Calculated properties

Compound	Symmetry	Case	Theory	Result
iron monoaluminide	#74	2 GPa	r2SCAN+SOC	net spin moment 1.08 μB per atom
CsRbK2ZnSb2	#160	-	r2SCAN+D4	reciprocal of the direction-averaged inverse hole effective mass 1.475 mₑ
KICl	#8	-	HSE06	formation enthalpy -1.32 eV/atom
LaCuGa intermetallic	#44	-	r²SCAN	electron-phonon resistivity at 300 K 65.4 μΩ cm